Task: estimate the r2SCAN meta-GGA result for YAlN2 (No. 156) (+3% uniaxial strain along [1-100]).
Answer: cell volume per atom 14.4 Å3/atom

Task: estimate the MACE-MPA-0 (machine-learned potential) result for Hf6Mn3NiIr2 (No. 71).
Answer: cell volume per atom 16.5 Å3/atom

Q: What does DFT (PBEsol) give for SrIrFeGe2 (No. 22) (remark: doubtful: it relaxed to a cell whose proportions differ from the given one's by over 8%)?
A: The cell volume per atom is 17.9 Å3/atom.

Q: What does r2SCAN+rVV10 give for Ba2Cu3AgO4 (C2/m) (-2% uniaxial strain along [010])?
A: The cell volume per atom is 16.5 Å3/atom.

Task: estimate the OFR2 result for Ga2AlPBi2 (No. 119).
Answer: cell volume per atom 27.3 Å3/atom

Task: estimate the PET-OMAD-S (machine-learned potential) result for TaNbW8Mo2 (No. 8).
Answer: cell volume per atom 15.9 Å3/atom

Q: What does DFT (PBEsol) give for TaW3Ru2 (Cmm2)?
A: The cell volume per atom is 15.3 Å3/atom.

Task: estimate the DFT (PBEsol) result for GePb2C2Sn (P3m1).
Answer: cell volume per atom 21.1 Å3/atom

Task: estimate the PET-MAD-S 1.6 (machine-learned potential) result for V4InSnC2 (No. 187).
Answer: cell volume per atom 13.4 Å3/atom

Q: What does GAM give for Ba4AlGaTe8 (Pm)?
A: The cell volume per atom is 40.4 Å3/atom.

Q: What does HSE06 hybrid DFT give for CoCuPd8 (No. 65)?
A: The cell volume per atom is 14.5 Å3/atom.

Task: estimate the DFT (PBEsol) result for BaLiCuSi (R3m).
Answer: cell volume per atom 21.4 Å3/atom

Q: What does r2SCAN meta-GGA give for Au2TiAl (No. 225)?
A: The cell volume per atom is 16.5 Å3/atom.

Q: What does SG4 give for Na2Ag2Br3I (No. 123)?
A: The cell volume per atom is 25.5 Å3/atom.

Q: What does EAM (force field) give for Au3AgCu2 (No. 123)?
A: The cell volume per atom is 15.2 Å3/atom.

Task: estimate the PET-OMat-S (machine-learned potential) result for Hf8Al3Pb (No. 89).
Answer: cell volume per atom 21.1 Å3/atom

Task: estimate the SevenNet-l3i5 (machine-learned potential) result for WGeSi (No. 12).
Answer: cell volume per atom 14.5 Å3/atom

Task: estimate the r2SCAN meta-GGA result for Ra2Be4As3P (No. 38).
Answer: cell volume per atom 20.2 Å3/atom

Task: estimate the HSE06 hybrid DFT result for CuScCl4 (No. 82).
Answer: cell volume per atom 29.8 Å3/atom

Q: What does r2SCAN meta-GGA give for ZrRu6P4 (No. 187)?
A: The cell volume per atom is 13.7 Å3/atom.

Task: estimate the DFT-LDA result for TiSi2C3 (No. 119).
Answer: cell volume per atom 11.0 Å3/atom

Q: What does r2SCAN-L give for SrLa (P-3m1)?
A: The cell volume per atom is 45.5 Å3/atom.

Q: What does r2SCAN meta-GGA give for Ba9TeSe2 (No. 12)?
A: The cell volume per atom is 55.7 Å3/atom.

Q: What does DFT (PBEsol) give for Ca2MgSe3 (No. 71)?
A: The cell volume per atom is 23.6 Å3/atom.

Task: estimate the GFN1-xTB (tight binding) result for CuAu-ordered GaAlAs2 (No. 115).
Answer: cell volume per atom 22.8 Å3/atom

Q: What does PBE0 give for AgCd2InS4 (No. 121)?
A: The cell volume per atom is 25.1 Å3/atom.

Q: What does DFT (PBEsol) give for CaZrPbO5 (P-1) (-1.2% uniaxial strain along [100])?
A: The cell volume per atom is 14.0 Å3/atom.

Task: estimate the PET-MAD-S 1.6 (machine-learned potential) result for Ga4CO4 (No. 82) (+1.5% uniaxial strain along [110]).
Answer: cell volume per atom 13.0 Å3/atom

Q: What does r2SCAN meta-GGA give for FeCoAl2 (No. 225)?
A: The cell volume per atom is 11.3 Å3/atom.

Task: estimate the HSE06 hybrid DFT result for AlNbO4 (I41md).
Answer: cell volume per atom 10.2 Å3/atom

Task: estimate the r2SCAN meta-GGA result for Ca6AgAuIn4 (No. 139).
Answer: cell volume per atom 26.9 Å3/atom

Q: What does DFT-LDA give for KLiZnTe2 (No. 119)?
A: The cell volume per atom is 26.1 Å3/atom.